Task: estimate the DFT (PBEsol) result for Ti4CP2N [No. 164].
Answer: C33 383.7 GPa, C44 193.1 GPa, Poisson's ratio from the Hill-averaged bulk and shear moduli 0.246, longitudinal sound velocity vl (polycrystalline) 8.796 km/s, transverse elastic wave velocity in the polycrystal 5.102 km/s and θD from elastic constants 735.5 K

Q: What does r2SCAN meta-GGA give for a neutral missing Cu atom (v_{Cu}) in Cu2ZnSnSeTe3 [No. 8] (32 atoms per supercell)?
A: The average DOS within approximately ±0.4 eV of the Fermi level is 0.307 states/eV per atom.

Q: What does SevenNet-0 (machine-learned potential) give for HfNi3Ge2 [P63/mmc]?
A: The C44 is 9.82 GPa, the Poisson's ratio from the Hill-averaged bulk and shear moduli is 0.437, the longitudinal sound velocity vl (polycrystalline) is 4.282 km/s, the transverse elastic wave velocity in the polycrystal is 1.432 km/s and the θD from elastic constants is 202.9 K.

Task: estimate the DFT (PBEsol) result for a (100)-oriented surface of HfRuSi [No. 62] (film 9.5 angstroms in thickness).
Answer: average DOS within approximately ±0.2 eV of the Fermi level 0.748 states/eV per atom